Calculated properties

Crystal  System  Functional  Remark  ΔE$_{rxn}$ per O exchanged for 2 Cl (clean-slab reference, HCl consumed, H$_{2}$O formed, negative if favored) [eV]
unsupported 8-cation-layer (101) slab cleaved from ferroelectric o-Hf$_{0.5}$Zr$_{0.5}$O$_{2}$ (Pca21)  polar c axis, alternating Hf/Zr planes, 1 × (O → 2 Cl) per 37 Å² surface cell on each side  LDA on r²SCAN+rVV10 geometries  not checked against measurements; includes the effect of the field from its faces' net charge; the bare film is only metastable; it may have no barrier to the lower form; only metastable  -2.664